Computed values

CH2CHCCH2* → CH2CCHCH* + H* on Ru(10-15) by rev-vdW-DF2 -> transition-state C–H bond length for the bond being broken 1.52 Å, imaginary frequency of the transition state (magnitude, rigid slab) 741 1/cm, net atomic Bader charges summed over the adsorbate in the transition state -0.83 e, ZPE correction to the forward barrier -0.15 eV
the reaction MoO2(acac)2* → MoO2(CH3C(O)CC(CH3)O)(acac)* + H* on Mo(110), acac: acetylacetonate by rev-vdW-DF2 -> transition-state C–H bond length for the bond being broken 1.57 Å, imaginary frequency of the transition state (magnitude, rigid slab) 1121 1/cm, net atomic Bader charges summed over the adsorbate in the transition state -2.83 e, ZPE correction to the forward barrier -0.16 eV
Ir(CH2CHCH2)3 + O → Ir(CH2CHCH2)2(CH2CHCH) + OH reaction with all species adsorbed on Ir(111) by rev-vdW-DF2 -> transition-state C–H bond length for the bond being broken 1.36 Å, H-O separation at the saddle point for the nascent bond 1.33 Å, imaginary frequency of the transition state (magnitude, rigid slab) 1267 1/cm, net atomic Bader charges summed over the adsorbate in the transition state -0.35 e, ZPE correction to the forward barrier -0.11 eV
HCO* → CO* + H* on Rh(211) by rev-vdW-DF2 -> transition-state C–H bond length for the bond being broken 1.42 Å, imaginary frequency of the transition state (magnitude, rigid slab) 491 1/cm, net atomic Bader charges summed over the adsorbate in the transition state -0.55 e, ZPE correction to the forward barrier -0.10 eV